Calculated properties

crystal	system	method	remark	result
a-HfO₂ with F coverage of 6.7 nm⁻²	C atom (bonded to 2 O) of intact adsorbed CO2, surface coverage 0.84 nm⁻²	HSE06 ΔSCF on r²SCAN+rVV10 geometries	not checked against measurements; one small patch, and a learned potential made the glass; the surface is metastable, as it has a lower form; a bond of the surface opens; less sure, as electrons probably drifted into a level that the hole pulls down	C 1s binding energy shift relative to C bonded to 2 O in gas-phase CO₂ -0.37 eV
amorphous SiO₂ bearing 4.1 OH groups per square nanometer	C atom (in C2H5OSb; bonded to 3 H and C) of the adsorbed product of the step O-H* + O-Sb(OEt)2* → (O)2Sb(OEt)* + EtOH (earlier: Sb(OEt)3 binds at O-H and loses OEt as EtOH), surface coverage 0.69 nm⁻²	r²SCAN ΔSCF on r²SCAN+rVV10 geometries	not checked against measurements; one small patch, and a learned potential made the glass; the surface is metastable, as it has a lower form; the product may have lower forms; less sure, as electrons probably drifted into a level that the hole pulls down	core-level C 1s binding-energy shift (relative to C bonded to 3 H and C in gaseous Sb(OEt)3) -0.19 eV; final-state (screening) part of the C 1s shift (relative to C bonded to 3 H and C in gaseous Sb(OEt)3) -0.45 eV